Computed values

We ran HSE06 ΔSCF on r2SCAN+rVV10 geometries on a surface Hf atom (bonded to 5 O and F, and to C of the adsorbate; 3.3 Å below the adsorbate-free surface's top heavy atom) beside intact adsorbed AlEt3 on a-HfO2 (6.7 F/nm²) (coverage 0.84 per nm²) (remark: its lab check passed, but had no case like this; one small patch, and a learned potential made the glass; the surface is metastable, as it has a lower form; less sure for a transition metal in a compound) and found that its Hf 4f7/2 CLS relative to the substrate component is 0.79 eV.